Calculated properties

VSnTe4 (C2/m, #12) was studied in r2SCAN+rVV10, where its magnetic moment per atom equals 0.00 μ_B/atom.